Simulation summary

rev-vdW-DF2 predicts that substitutional Sb at the Ni site 0.7 Å below the Si-terminated NiSi2(111) surface (Sb moves off-site on relaxation) (remark: this method missed its lab check on pure metals) has an E_f(Sb_Ni) vs. SbH3(g) − 3/2 H2(g) and FM solid Ni of -0.24 eV.
RPBE on rescaled rev-vdW-DF2 geometries predicts that Cl substituting for one Ni atom 4.0 Å beneath the (111) surface of ferromagnetic Ni (remark: the same calculation in rev-vdW-DF2 missed its lab check on pure metals) has an E_sub (Cl from HCl(g) − ½ H2(g), Ni to FM bulk Ni) of 3.48 eV.